aluminum molybdate (Al$_{2}$Mo$_{3}$O$_{12}$) (P2$_{1}$/c); hybrid DFT (HSE06); calculated energy band gap: 5.4 eV
CsCl-type cesium bromide (Pm$\bar{3}$m); r2SCAN+D4; compression modulus: 16 GPa [measured: bulk modulus 15.6 GPa (adiabatic)]
tungsten tetrachloride (WCl$_{4}$) (C2/m); BEEF-vdW; calculated minimum direct energy gap: 0.36 eV
IrNb (P4/mmm); PBE+D3; rigidity modulus μ of the isotropic aggregate: 118 GPa; isotropic Young's modulus: 311 GPa; aggregate Poisson's ratio: 0.315; elastic constant C$_{11}$: 472 GPa; elastic constant C$_{12}$: 141 GPa; elastic constant C$_{13}$: 206 GPa [measured: Young's modulus 268 GPa (L1_0)]